First-principles data

Ba4AgZn (No. 123) was studied in PET-OMat-S (machine-learned potential) (remark: without LO-TO splitting), where its highest optical phonon frequency at Γ equals 92 cm⁻¹.
CoPd5 (No. 189) (+1.5% biaxial strain in the (10-10) plane) was studied in PET-OMat-S (machine-learned potential) (remark: without LO-TO splitting), where its highest optical phonon frequency at Γ equals 202 cm⁻¹.
Within GGA-PBEsol, Li6AsSb (P-6m2) (remark: without LO-TO splitting) is found to have a highest optical phonon frequency at Γ of 463 cm⁻¹.
WAs2 (No. 181) was studied in PET-OMat-S (machine-learned potential) (remark: without LO-TO splitting), where its highest optical phonon frequency at Γ equals 228 cm⁻¹.
Co4Ti3Fe (No. 229) was studied in PET-OMat-S (machine-learned potential) (remark: without LO-TO splitting), where its highest optical phonon frequency at Γ equals 300 cm⁻¹.
Within PET-MAD-S 1.6 (machine-learned potential), Ni3In2Ge (No. 191) (-2.4% biaxial strain in the (11-20) plane) (remark: without LO-TO splitting) is found to have a highest optical phonon frequency at Γ of 308 cm⁻¹.
Na2In2TeSe3 (No. 5) (on the lattice of Ag2In2TeSe3) was studied in GGA-PBEsol (remark: without LO-TO splitting), where its highest optical phonon frequency at Γ equals 243 cm⁻¹.
Within r²SCAN, Nb2CSb MAX phase (remark: without LO-TO splitting) is found to have a highest optical phonon frequency at Γ of 586 cm⁻¹.
LaPtAs (No. 109) (+3% biaxial strain in the (110) plane) was studied in GGA-PBEsol (remark: without LO-TO splitting), where its highest optical phonon frequency at Γ equals 219 cm⁻¹.
Within MACE-MPA-0+D3(BJ) (machine-learned potential), YInCO (P63mc) (remark: without LO-TO splitting) is found to have a highest optical phonon frequency at Γ of 452 cm⁻¹.
Within r²SCAN, WSi (No. 129) (+2% uniaxial strain along [100]) (remark: without LO-TO splitting) is found to have a highest optical phonon frequency at Γ of 387 cm⁻¹.
Within r²SCAN, ZnZrNi2 (No. 123) (on the lattice of MgZrNi2) (remark: without LO-TO splitting) is found to have a highest optical phonon frequency at Γ of 174 cm⁻¹.
Cu2Te (No. 96) was studied in r²SCAN (remark: without LO-TO splitting), where its highest optical phonon frequency at Γ equals 217 cm⁻¹.
Within MACE-MPA-0 (machine-learned potential), Rh2ZnGe (No. 123) (remark: without LO-TO splitting) is found to have a highest optical phonon frequency at Γ of 217 cm⁻¹.
EuAg2Zn2 (No. 139) (on the lattice of CaAg2Zn2) was studied in HSE (remark: without LO-TO splitting), where its highest optical phonon frequency at Γ equals 191 cm⁻¹.
Within GGA-PBEsol, Y2AgAuTe (P-6m2) (at 1.5 GPa) (remark: without LO-TO splitting) is found to have a highest optical phonon frequency at Γ of 204 cm⁻¹.
In4AlAs5 (No. 82) was studied in r²SCAN (remark: without LO-TO splitting), where its highest optical phonon frequency at Γ equals 334 cm⁻¹.
Within GGA-PBEsol, Cd4Co (No. 87) (+0.75% biaxial strain in the (001) plane) (remark: without LO-TO splitting) is found to have a highest optical phonon frequency at Γ of 205 cm⁻¹.
Ba3In4O9 (R-3) (on the lattice of Ba3Sc4O9) was studied in r²SCAN (remark: without LO-TO splitting), where its highest optical phonon frequency at Γ equals 770 cm⁻¹.
Within MACE-MPA-0 (machine-learned potential), Ge2AlTaO6 (Pmm2) (remark: without LO-TO splitting) is found to have a highest optical phonon frequency at Γ of 663 cm⁻¹.
Within SevenNet-l3i5 (machine-learned potential), Zn2CoNi (No. 12) (remark: without LO-TO splitting) is found to have a highest optical phonon frequency at Γ of 264 cm⁻¹.
LaCu2Ga3 (No. 191) (+1.6% biaxial strain in the (10-10) plane) was studied in PET-OMat-S (machine-learned potential) (remark: without LO-TO splitting), where its highest optical phonon frequency at Γ equals 224 cm⁻¹.
Ag5Pt (Pmmm) was studied in HSE (remark: without LO-TO splitting), where its highest optical phonon frequency at Γ equals 164 cm⁻¹.
Within r²SCAN, Mg4Co (No. 87) (remark: without LO-TO splitting) is found to have a highest optical phonon frequency at Γ of 309 cm⁻¹.